an isolated He⁰–Cs⁰ atom pair (lowest state found, E(AB) − E(A) − E(B)) was studied in scalar-relativistic r2SCAN (remark: not checked against measurements), where its interaction potential at an internuclear distance of 0.8 Å equals 70.92 eV, its interaction potential at an internuclear distance of 0.9 Å equals 47.71 eV, its interaction potential at an internuclear distance of 1 Å equals 33.27 eV, its interaction potential at an internuclear distance of 1.1 Å equals 23.88 eV, its interaction potential at an internuclear distance of 1.2 Å equals 17.47 eV and its interaction potential at an internuclear distance of 1.3 Å equals 12.88 eV.

an isolated Ca⁰–Sr⁰ atom pair (lowest state found, E(AB) − E(A) − E(B)) was studied in scalar-relativistic CCSD(T) (remark: not checked against measurements), where its interaction potential at an internuclear distance of 2.6 Å equals 2.752 eV, its interaction potential at an internuclear distance of 2.8 Å equals 2.279 eV, its interaction potential at an internuclear distance of 3 Å equals 1.427 eV, its interaction potential at an internuclear distance of 3.25 Å equals 0.751 eV, its interaction potential at an internuclear distance of 3.5 Å equals 0.341 eV and its interaction potential at an internuclear distance of 3.75 Å equals 0.110 eV.

Within scalar-relativistic Hartree-Fock, an isolated S⁰–I⁰ atom pair (lowest state found, E(AB) − E(A) − E(B)) (remark: not checked against measurements) is found to have an interaction potential at an internuclear distance of 0.6 Å of 927.9 eV, an interaction potential at an internuclear distance of 0.7 Å of 559.7 eV, an interaction potential at an internuclear distance of 0.8 Å of 351.1 eV, an interaction potential at an internuclear distance of 0.9 Å of 231.7 eV, an interaction potential at an internuclear distance of 1 Å of 157.8 eV and an interaction potential at an internuclear distance of 1.1 Å of 108.9 eV.

an isolated Ne⁰–Te⁰ atom pair (lowest state found, E(AB) − E(A) − E(B)) was studied in scalar-relativistic ωB97M-V (remark: not checked against measurements), where its interaction potential at an internuclear distance of 1.1 Å equals 55.65 eV, its interaction potential at an internuclear distance of 1.2 Å equals 35.13 eV, its interaction potential at an internuclear distance of 1.3 Å equals 22.54 eV, its interaction potential at an internuclear distance of 1.4 Å equals 14.73 eV, its interaction potential at an internuclear distance of 1.5 Å equals 9.827 eV and its interaction potential at an internuclear distance of 1.6 Å equals 6.714 eV.

Within scalar-relativistic MP2, an isolated Sb⁰–Xe⁰ atom pair (lowest state found, E(AB) − E(A) − E(B)) (remark: not checked against measurements) is found to have an interaction potential at an internuclear distance of 3.75 Å of 0.044 eV and an interaction potential at an internuclear distance of 4 Å of 0.000 eV.

Within scalar-relativistic LDA, an isolated pair of neutral Ge and Cd atoms (lowest electronic state found, relative to the separate atoms) (remark: not checked against measurements; the basis may hold a barely bound electron too tightly) is found to have an interaction potential at an internuclear distance of 0.35 Å of 6310.1 eV.

Within scalar-relativistic r2SCAN, an isolated pair of neutral Y and Tc atoms (lowest electronic state found, relative to the separate atoms) (remark: not checked against measurements; r2SCAN's free Tc atom has a configuration that isn't the lowest in CCSD(T)) is found to have an interaction potential at an internuclear distance of 1.6 Å of 5.275 eV, an interaction potential at an internuclear distance of 1.8 Å of -0.748 eV and an interaction potential at an internuclear distance of 2 Å of -2.465 eV.

an isolated Ti⁰–W⁰ atom pair (lowest state found, E(AB) − E(A) − E(B)) was studied in scalar-relativistic PBE0 (remark: not checked against measurements), where its interaction potential at an internuclear distance of 0.7 Å equals 639.9 eV, its interaction potential at an internuclear distance of 0.8 Å equals 365.8 eV and its interaction potential at an internuclear distance of 0.9 Å equals 212.4 eV.

Within scalar-relativistic Hartree-Fock, a system of two uncharged Ar atoms in free space (lowest state found, E(AB) − E(A) − E(B)) (remark: the same calculation in r2SCAN missed its lab check on noble gases' repulsion below 80 eV) is found to have an interaction potential at an internuclear distance of 2.8 Å of 0.353 eV, an interaction potential at an internuclear distance of 3 Å of 0.175 eV and an interaction potential at an internuclear distance of 3.25 Å of 0.072 eV.

an isolated Al⁰–Ag⁰ atom pair (lowest state found, E(AB) − E(A) − E(B)) was studied in scalar-relativistic MP2 (remark: not checked against measurements), where its interaction potential at an internuclear distance of 0.5 Å equals 1157.6 eV, its interaction potential at an internuclear distance of 0.6 Å equals 660.3 eV, its interaction potential at an internuclear distance of 0.7 Å equals 402.8 eV, its interaction potential at an internuclear distance of 0.8 Å equals 256.0 eV, its interaction potential at an internuclear distance of 0.9 Å equals 162.1 eV and its interaction potential at an internuclear distance of 1 Å equals 101.0 eV.

Within scalar-relativistic PBE0, an isolated S⁰–Cl⁰ atom pair (lowest state found, E(AB) − E(A) − E(B)) (remark: not checked against measurements) is found to have an interaction potential at an internuclear distance of 0.15 Å of 9743.6 eV, an interaction potential at an internuclear distance of 0.2 Å of 5604.1 eV, an interaction potential at an internuclear distance of 0.25 Å of 3531.2 eV, an interaction potential at an internuclear distance of 0.3 Å of 2412.4 eV, an interaction potential at an internuclear distance of 0.35 Å of 1749.9 eV and an interaction potential at an internuclear distance of 0.4 Å of 1246.1 eV.

a system of two uncharged S atoms in free space (lowest state found, E(AB) − E(A) − E(B)) was studied in scalar-relativistic PBE0 (remark: not checked against measurements), where its interaction potential at an internuclear distance of 0.45 Å equals 871.9 eV, its interaction potential at an internuclear distance of 0.5 Å equals 646.1 eV, its interaction potential at an internuclear distance of 0.6 Å equals 380.4 eV, its interaction potential at an internuclear distance of 0.7 Å equals 241.7 eV, its interaction potential at an internuclear distance of 0.8 Å equals 161.6 eV and its interaction potential at an internuclear distance of 0.9 Å equals 107.9 eV.